Simulation summary

Q: What does r2SCAN with half a core hole give for an O atom (neighbours Ga at 1.83 Å (which has 4 O), Zn at 2.03 Å (5 O), In at 2.14 Å (5 O)) in amorphous In-Ga-Zn oxide (In:Ga:Zn = 1:3:2) (defect-free, quenched sample 6, 1 eV broadening, energy scale calibrated to ZnO's measured peak) (remark: not checked against measurements; a learned potential made the glass)?
A: The O K-edge XAS peak cross-section (1st of 4 peaks) is 0.88 Mb, the oxygen K-edge photoabsorption cross section at peak 2 of 4 is 0.96 Mb, the O K-edge NEXAFS cross section at the 3rd of 4 maxima is 0.92 Mb and the maximum cross-section of the 4th of 4 peaks in the O K-edge absorption spectrum is 0.73 Mb.

Q: What does r2SCAN+rVV10 give for a tetragonal P4mm PbTiO3(001) ferroelectric capacitor with Al(001) electrodes under short-circuit boundary conditions (16 cation planes thick, ending in TiO2 below and PbO above, fcc Al strained to fit the film, abrupt single-domain model, polarized toward the top interface, at the interface that the polarization points toward) (remark: not checked against measurements)?
A: The N_contacts/A for Pb(film)–Al(electrode) is 6.6 per nm², the minimum d(Pb–Al) across the interface (film Pb, electrode Al) is 2.87 angstrom and the mean interfacial bond length between film Pb and electrode Al is 2.87 angstrom.

Q: What does rev-vdW-DF2 give for Rh(CH2CHCHCH2)Cp adsorbed on Rh(111) precovered with 10.2 O per nm² (1.57 nm² of surface per periodic cell)?
A: The adsorbate net charge from Bader charge analysis is 0.67 e, the work function change upon adsorption, ΔΦ is -1.51 eV and the upper end of the adsorbate's harmonic vibrational spectrum is 3121 cm^-1.

Task: estimate the r2SCAN molecular dynamics result for the recoil ejection of Ga(OH2) from the surface of a-InGaZnO4, initially bare, after adding HCl at 12.0 nm⁻² (one run with Ga(OH2) recoiling as a unit at an initial 20.41 eV along the outward normal, bound to the surface by 4 Ga–O bonds, its Ga starting 6.90 Å below the uppermost atom, 1.16 nm² supercell at 0 K) (remark: may be off, as the trajectory didn't conserve energy well; a learned potential made the glass).
Answer: potential energy gain after 8 fs 1.96 eV, potential energy gain after 16.69 fs 4.73 eV, potential energy gain after 25.59 fs 5.91 eV, potential energy gain after 36.77 fs 7.08 eV, potential energy gain after 50.63 fs 7.63 eV and potential energy gain after 63.56 fs 9.13 eV

Task: estimate the HSE06 result for tetragonal P42/nmc ZrO2 with Ga and V substituting 3.12% and 3.12% of the cations, respectively (stress-free, Zr30GaVO64 SQS supercell, one configuration) (remark: the same calculation in r2SCAN+rVV10 missed its lab check).
Answer: orientationally averaged static dielectric constant, clamped cell 46.2, minimum principal value of the static relative permittivity tensor at fixed strain 19.8, intermediate principal low-frequency dielectric constant at constant strain, ionic plus electronic 56.9 and ε_max^S (static, largest principal value) 61.7

Task: estimate the HSE06 result for substitutional W on the Hf site in hafnium oxide (HfO2) (Pca21, no. 29) (charge -2, spin 1, about C1 symmetry, nucleus: O with 3 Hf at 2.12 to 2.24 Å and 1 W at 2.20 Å, 2.2 Å from the atom with the most spin) (remark: this charge is never the stable one; the electron may be partly the host's own).
Answer: smallest-magnitude principal value of the ¹⁷O hyperfine tensor -0.75 MHz, ¹⁷O HFC principal value A_ii (second largest in magnitude) -5.60 MHz, principal component of A(¹⁷O) with the largest absolute value -9.22 MHz and core correction A_1c to the ¹⁷O Fermi-contact hyperfine coupling 1.87 MHz

Q: What does rev-vdW-DF2 give for the reaction HCl* + O* → OH* + Cl* on Al/Cu-terminated θ-CuAl2(101) (remark: not checked against measurements)?
A: The Δ_rE for separately adsorbed species is -0.82 eV.

Task: estimate the r2SCAN+rVV10 result for the reaction H2O → OH* + H* (dissociative adsorption) on bare wurtzite ZnO(10-10) (calculated in a cell of 1.34 square nanometers).
Answer: ΔZPE (adsorbed reactants → transition state) -0.11 eV, ZPE contribution to the barrier height measured from the separated reactants -0.02 eV, ΔE_ZPE for reactant adsorption before reaction 0.09 eV and zero-point-energy change from the separated reactants to the product 0.10 eV

Task: estimate the rev-vdW-DF2 result for the elementary step CH3CH2I* → C2H5* + I* on PF3-covered Ru(0001) with 2.9 preadsorbed PF3 per nm² (1.02 nm² of surface per periodic cell) (remark: this method missed its lab check on clean surfaces' barriers).
Answer: activation energy (E_a) relative to the adsorbed reactant state 0.44 eV, reverse activation barrier from the separately adsorbed products 1.99 eV and change in transition-state energy from the clean surface, with both energies relative to the gas 0.21 eV

Q: What does HSE06 give for an O vacancy near the Al2O3/In-terminated InP(001) interface (5.8 Å into the amorphous Al2O3 from interface 2, the lower cation-terminated (001) face of InP against Al2O3, at a site bonded to 3 Al, Fermi level at the VBM of InP, against O2 molecules) (remark: one site in one model; not checked against measurements)?
A: The defect formation energy in charge state +1 is 5.16 eV and the defect formation energy in charge state 0 is 6.30 eV.

Q: What does rev-vdW-DF2 give for the reaction IrH(PF3)4* → Ir(PF3)4* + H* on Ir(111) precovered with 5.6 NH per nm² (1.61 nm² cell) (remark: this method missed its lab check on clean surfaces' barriers; the layer has a lower arrangement that the search missed; the search may have missed a lower arrangement of the layer)?
A: The activation energy (E_a) relative to the adsorbed reactant state is 0.54 eV and the transition-state energy relative to the gas-phase reactant is -0.24 eV.

Q: What does rev-vdW-DF2 give for CH3CH2CH2(ads) → CH3CH2CH(ads) + H(ads) on tetragonal MoSi2(110) (Mo/Si termination) (remark: this method missed its lab check)?
A: The activation energy (E_a) relative to the adsorbed reactant state is 0.59 eV.